Computed values

RbK2Cl3 (Immm), Ba substituting for K, 10% Ba / r2SCAN / a 4.571 Å / lattice constant b 6.499 Å / lattice parameter c 13.74 Å / average distance from the dopant site to its 6 nearest neighbors 3.099 Å / relative change in volume per atom 3.605 %
HfTaPtS6 (Cm) / r2SCAN+D3(BJ) / a 13.13 Å / lattice constant b 3.522 Å / lattice parameter c 8.208 Å / ρ_calc 6.795 g/cm^3 / mean nearest-neighbour distance 2.424 Å / average distance between Hf and its 6 nearest neighbours 2.534 Å
MnAl12 (Im-3) / r2SCAN / a 7.415 Å; vs observed: a = 7.5 Å (1/0 cubic approximant)
HfTi2SiO8 (Cmm2), vanadium replacing titanium (site 2 of 2), substitution level 1/4 / r2SCAN / a 6.401 Å / lattice constant b 6.437 Å / lattice parameter c 5.916 Å / average distance from the dopant site to its 6 nearest neighbors 1.944 Å / relative change in volume per atom -0.882 %